DFT results

At the DFT-LDA level, CaMgGe₂Si₂ [#160] shows a density of states within about 0.4 eV of the Fermi energy of 0.228 states/eV per atom.